DFT results

According to CCSD(T) with measured sublimation enthalpies, the reaction RhCp(CO)2(g) → Rh(s) + 5/2 C2H2(g) + 2 CO(g) has a reaction enthalpy at 298 K of 5.28 eV.

According to CCSD(T) with measured sublimation enthalpies, the reaction Ru(chd)(CO)3(g) → Ru(s) + chd(g) + 3 CO(g) (chd: 1,3-cyclohexadiene) has a reaction enthalpy at 298 K of 1.80 eV.

According to ωB97M(2) with measured sublimation enthalpies, the reaction Ir(acac)(CO)2(g) + 12 N2O(g) → Ir(s) + 7 CO2(g) + 3/2 H2(g) + 12 N2(g) + 2 H2O(g) (acac: acetylacetonate) (remark: the same calculation in ωB97M-V missed its lab check) has a reaction enthalpy at 298 K of -36.20 eV.

At the ωB97M(2) with measured sublimation enthalpies level, the reaction MoH2(EtCp)2(g) + 14 O2(g) → Mo(s) + 14 CO2(g) + 10 H2(g) (remark: the same calculation in ωB97M-V missed its lab check) shows a reaction enthalpy at 298 K of -57.28 eV.